amorphous InGaZnO4 of low density (5.24 g/cm³), O atom (bonded to 3 Ga; to 3 Ga and 1 Zn without the defect; 2.69 Å from the defect) at an O vacancy holding one H (charge +1; as H on metal; the missing O was bonded to 2 In and 1 Ga; nearest metals In at 2.0 Å, Ga at 2.0 Å, In at 2.1 Å, Ga at 3.0 Å and In at 3.5 Å) by HSE06 on r²SCAN geometries (remark: such values missed their lab check; a learned potential made the glass) => C_Q(¹⁷O) -3.85 MHz
wurtzite GaN (P6_3mc), nitrogen self-interstitial (N_i), charge +1, spin 1, about Cs symmetry, nucleus: Ga with 4 N at 1.90 to 1.96 Å, 1.96 Å from the atom with the most spin, mean of 3 alike by HSE06 (remark: the isotropic part lacks core polarization) => smallest-magnitude principal value of the ⁶⁹Ga hyperfine tensor 35.5 MHz, gallium-69 hyperfine parameter along the principal axis of second-strongest coupling 35.9 MHz, largest-magnitude principal value of the ⁶⁹Ga hyperfine tensor 67.9 MHz
amorphous indium gallium zinc oxide with an atomic ratio of In:Ga:Zn = 1:1:4, Zn atom (bonded to 4 O; 3.60 Å from the defect) at an O vacancy holding one H (charge -1; as H on metal; the missing O was bonded to 4 Zn; nearest metals Zn at 1.1 Å, Zn at 1.6 Å, Zn at 2.2 Å, Zn at 3.2 Å and Zn at 3.3 Å) by LAK on r²SCAN geometries (remark: such values missed their lab check; a learned potential made the glass; metals trap two of the electrons, and in HSE06 such forms are almost never as stable as charge +1; includes a lasting rearrangement of the glass; the sign means little, as η is near 1) => ⁶⁷Zn NMR quadrupolar coupling parameter C_Q 28.3 MHz
gas-phase oxidative addition Pt(CH3)2(cod) + H2O → PtH(CH3)2(cod)(OH), cod: 1,5-cyclooctadiene by ωB97X-D3(BJ) => singlet TS entropy relative to isolated reactants (T = 298 K, p = 1 bar) -144.3 J/(mol K), zero-point energy of the singlet transition state relative to the separated reactants 1.0 kJ/mol